Simulation summary

germanium disulphide (I-42d, tetragonal), point defect Ga_Ge; the study of a defect (r2SCAN, against HSE06's band edges, with one trapped carrier's self-interaction removed); formation energy of the dopant with the Fermi level at midgap 0.63 eV
PbZn₈Ge₃O₁₆ (P2, monoclinic), point defect Li_Zn; the study of a defect (r2SCAN, against HSE06's band edges); formation energy of the dopant with the Fermi level at midgap 0.53 eV
ZnAlON (R32, rhombohedral), point defect Be_Al; the study of a defect (r2SCAN, against HSE06's band edges, with one trapped carrier's self-interaction removed); formation energy of the dopant with the Fermi level at midgap 1.93 eV
BePtBr6 (Cm), Li on Be's site; the study of a defect (r2SCAN+rVV10, against HSE06's band edges); formation energy of the dopant with the Fermi level at midgap 0.60 eV
CuMgAsO₄ (Cmcm, orthorhombic), point defect Li_Mg; the study of a defect (r2SCAN, against HSE06's band edges, with one trapped carrier's self-interaction removed); formation energy of the dopant with the Fermi level at midgap -0.44 eV
SrB₅C₂N₂H₃ (Pc, monoclinic), point defect Be_B; the study of a defect (r2SCAN, against HSE06's band edges); formation energy of the dopant with the Fermi level at midgap 0.98 eV
ZnIBr (Pmmn, orthorhombic), point defect Li_Zn; the study of a defect (r2SCAN+rVV10, against HSE06's band edges, with one trapped carrier's self-interaction removed); formation energy of the dopant with the Fermi level at midgap 0.73 eV
YSc3O6 (Ia-3), Mg on Sc's site; the study of a defect (r2SCAN, against HSE06's band edges, with one trapped carrier's self-interaction removed); formation energy of the dopant with the Fermi level at midgap 0.05 eV